Calculated properties

Within DFT-PBEsol, indium-site iron (site 5 of 8) in monoclinic ordered InP0.125As0.875 (space group Cm) (1/16 substitution) (remark: doubtful: the moment doesn't fit the electron count, so bands are partly filled on this k-mesh) is found to have a cell spin magnetic moment of 3.222 Bohr magnetons and a largest atomic spin magnetic moment of 2.656 Bohr magnetons.
Manganese-site tin in MnNaSi2O6 clinopyroxene (1/4 substitution) was studied in r²SCAN+rVV10, where its cell spin magnetic moment equals 13 Bohr magnetons and its largest atomic spin magnetic moment equals 4.263 Bohr magnetons.